Calculated properties

1. Σ37 (743)[-111] symmetric tilt grain boundary in bcc W: r2SCAN meta-GGA (remark: may depend on the cell's size) r<sub>void</sub>,max (void center to nearest nucleus) 2.07 Å
2. Σ = 3 asymmetrical [1-10] tilt boundary (110)/(114) in b.c.c. tantalum: r2SCAN meta-GGA (remark: may depend on the cell's size) r<sub>void</sub>,max (void center to nearest nucleus) 2.13 Å
3. Σ3 (55-1)/(117)[1-10] ATGB in fcc Au: r2SCAN meta-GGA r<sub>void</sub>,max (void center to nearest nucleus) 2.20 Å
4. WC-type WC (0001) twin boundary: r2SCAN meta-GGA r<sub>void</sub>,max (void center to nearest nucleus) 1.83 Å
5. the Σ11 (554)/(-1-18)[1-10] asymmetric tilt grain boundary in bcc Nb: r2SCAN meta-GGA r<sub>void</sub>,max (void center to nearest nucleus) 2.12 Å
6. symmetric Σ17 (223) tilt boundary about [1-10] in diamond-structured C: r2SCAN meta-GGA (remark: a lower structure may exist) r<sub>void</sub>,max (void center to nearest nucleus) 2.01 Å
7. Σ7 (0001) twist grain boundary in hcp Zr: r2SCAN meta-GGA (remark: r2SCAN puts another bulk phase lower) r<sub>void</sub>,max (void center to nearest nucleus) 2.30 Å
8. Σ11 [1-10] (995)_1/(-3 -3 13)_2 asymmetric tilt boundary in an fcc Cu bicrystal: r2SCAN meta-GGA (remark: may depend on the cell's size) r<sub>void</sub>,max (void center to nearest nucleus) 1.99 Å
9. the (10-16)[1-210] symmetric tilt grain boundary in hcp Os: r2SCAN meta-GGA r<sub>void</sub>,max (void center to nearest nucleus) 2.07 Å
10. Σ27 (552)[1-10] symmetric tilt grain boundary in CsCl-type RhAl: r2SCAN meta-GGA r<sub>void</sub>,max (void center to nearest nucleus) 2.14 Å
11. Σ67 (337)[1-10] symmetric tilt grain boundary in diamond-cubic Si: r2SCAN meta-GGA (remark: a lower structure may exist; may depend on the cell's size) r<sub>void</sub>,max (void center to nearest nucleus) 3.11 Å
12. Σ59 (7-13)[11-2] symmetric tilt grain boundary in rock-salt TiN: r2SCAN meta-GGA r<sub>void</sub>,max (void center to nearest nucleus) 2.11 Å
13. NiAl (CsCl type) fault set up as an APB on (1 1 0) with shift vector 1/2[1 -1 1] and ending at a shift close to [0.7 -0.7 0.5]: r2SCAN meta-GGA (remark: it slid to another displacement vector as it relaxed) circumradius of the largest empty Delaunay sphere through the nuclei 1.78 Å
14. (32-52) twin in hexagonal close-packed hafnium: r2SCAN meta-GGA (remark: a lower structure may exist; may depend on the cell's size; the boundary is a wide layer) r<sub>void</sub>,max (void center to nearest nucleus) 2.24 Å
15. the Ir-rich antiphase boundary on (1 1 1) with displacement vector 1/2[1 -1 1] in CsCl-type IrAl: r2SCAN meta-GGA circumradius of the largest empty Delaunay sphere through the nuclei 1.77 Å
16. the (20-21)[1-210] symmetric tilt grain boundary in hcp Re: r2SCAN meta-GGA r<sub>void</sub>,max (void center to nearest nucleus) 1.95 Å